Calculated properties

## polar orthorhombic ZrO$_2$
DFT-LDA results
lowest ω$_{opt}$(Γ) (< 0 if imaginary): 129.3 cm-1
average ε$_∞$: 5.511
long-wavelength refractive index n$_∞$ averaged over polarisation directions: 2.348
experimental value: ZrO2 (phase not stated): electronic permittivity 4.8 (refractive index squared), refractive index 2.05 (at 525 nm, approximate, for 500-550 nm)

## HfW$_3$Mo$_2$N$_6$ (space group No. 164), pressurized to 4 GPa
DFT-LDA results
N(E) within ~0.4 eV of E$_F$: 0.378 states/eV per atom

## PdCoO$_2$ delafossite, -3% [1-100] uniaxial strain
DFT (PBEsol) results
mean ε$_{trans}$: 0.828 %

## Mn$_2$GaAlSn$_2$ (space group No. 99), alternating spin-up and spin-down (100) planes
LAK results
N(E) within ~0.4 eV of E$_F$: 0.408 states/eV per atom
maximum local spin moment: 3.555 μ_B